According to DFT (PBE), orthorhombic ZrVMn [#74] (ε_[010] = -0.75%, uniaxial) has a longest distance from Mn to its first shell of neighbours of 2.534 Å and a mean transverse strain of 0.271 %.
At the PBE+U level, rhombohedral TiFe$_{5}$O$_{8}$ [#166] shows a magnetic moment of 0.14 μB/atom.